{"formula": "Si(100)-(2×1):H, one H per surface dimer atom", "case": "reaction Si-H* + Ir(acac)3 → Si-Ir(acac)2* + Hacac (ligand exchange on a hydrogen-ended surface), 1.18 nm² cell", "xc": "HSE06-D3(BJ)//r2SCAN+rVV10 with a ωB97M-V cluster correction", "remark": "not checked against measurements; a structure isn't fully relaxed", "adsorption energy before reaction (negative if bound) [eV]": -0.81, "reaction energy (from the separated reactants to the separated products) [eV]": 0.59, "reaction energy (from the separated reactants to the adsorbed products, before desorption) [eV]": -0.41}
{"formula": "trimethylsilylated α-cristobalite SiO2(101) with 2.4 OSiMe3 and 2.4 OH per nm²", "case": "etch step (*O)Si(CH3)3 + FNO(g) → (*O)SiF(CH3)2 + CH3(NO)(g) (FNO replacing CH3), 1.63 nm² cell", "xc": "ωB97M-V//r2SCAN+rVV10", "remark": "not checked against measurements", "adsorption energy before reaction (negative if bound) [eV]": -0.12, "reaction energy (from the separated reactants to the separated products) [eV]": -2.11, "reaction energy (from the separated reactants to the separated products, at the best site found) [eV]": -2.31}
{"formula": "otherwise Cl-saturated Ge(001)(2×1)", "case": "reaction BH3(g) → BH2* + H* (dissociative adsorption) at the two atoms of one dimer (bare Ge and bare Ge), 2.56 nm² cell", "xc": "r2SCAN+rVV10", "remark": "not checked against measurements", "adsorption energy before reaction (negative if bound) [eV]": -1.50}
{"formula": "dimerized Si0.5Ge0.5(100)-(2×1) with all dimer atoms singly capped by hydrogen", "case": "etch step (*Ge)2(*GeH)Si(OH) + H2O(g) → (*Ge)(*GeH)Si(OH)2 + *GeH (H2O breaking the Si-Ge back bond), at the Si that starts bonded to O at 1.66, Ge at 2.39, Ge at 2.39 and Ge at 2.46 Å, whose 2.39 Å bond breaks, 1.22 nm² cell", "xc": "r2SCAN+rVV10", "remark": "not checked against measurements; one random arrangement of the alloy", "adsorption energy before reaction (negative if bound) [eV]": -0.54, "reaction energy (from the separated reactants to the product) [eV]": -0.38, "reaction energy (from the separated reactants to the product, at the best site found) [eV]": -0.44}